Calculated properties

[DFT-PBEsol] AlB2-type B2Ta (P6/mmm): theoretical bandgap = 0.0 eV; vs measured: band gap = 0 eV (metallic, no gap)
[r²SCANh] chalcopyrite AgGaSe2: theoretical bandgap = 1.5 eV; vs measured: band gap = 1.83 eV
[DFT-HSE06] Ag4BaSe3 (Cmcm): theoretical bandgap = 0.8 eV
[DFT-HSE06] AsInTe3 (P21/m): theoretical bandgap = 0.1 eV